Compound	System	Method	Remark	Minimum Si–Si bond length [Å]	Longest Si-Si bond distance [Å]	Silicon–chlorine bond distance to the adsorbate [Å]
Si(100)-(2×1) with the dangling bond of every dimer atom saturated by one F	surface Si atom (bonded to 3 Si, and to Cl of the adsorbate; 1.5 Å below the adsorbate-free surface's top heavy atom) beside reacted AlCl3 (split into AlCl2F (with F from the slab, on F) and Cl (on Si)), adsorbate coverage of 0.85 per nm²	r²SCAN+rVV10	other products may be lower	2.35	2.40	2.10